compound	theory	electron Schottky barrier [eV]
LiGaO2(010)–Sn(100) interface	r²SCAN+rVV10 with HSE06 band edges	1.44